Calculated properties

| crystal | case | theory | remark | lower limit of log10 of the uptake rate on TiN(100) over that on Si3N4 (150 °C) | lower limit of log10 of the uptake rate on TiN(100) over that on Si3N4 (250 °C) | lower limit of log10 of the uptake rate on TiN(100) over that on Si3N4 (350 °C) | upper limit of log10 of the uptake rate on TiN(100) over that on Si3N4 (150 °C) | upper limit of log10 of the uptake rate on TiN(100) over that on Si3N4 (250 °C) | upper limit of log10 of the uptake rate on TiN(100) over that on Si3N4 (350 °C) |
|---|---|---|---|---|---|---|---|---|---|
| clean (100) face of TiN versus amorphous Si₃N₄ carrying 4.3 NH₂ and 4.3 NH groups per square nanometer | initial uptake of bis(cyclopentadienyl)ruthenium after the inhibitor butanal (100 Pa; a full layer wherever it stays), at 10 Pa precursor | transition-state theory on r²SCAN+rVV10 (no better than guessing on published processes) | this method missed its lab check on sticking probabilities; first steps on ideal surfaces, not a film's selectivity; one patch of a glass that a learned potential made; the limits are for a further step that takes 1 s or no time; the slab has a lower form; this approach missed its lab check on selectivity; uptake on TiN(100) is rough | -26.1 | -23.3 | -21.4 | -14.5 | -11.6 | -9.5 |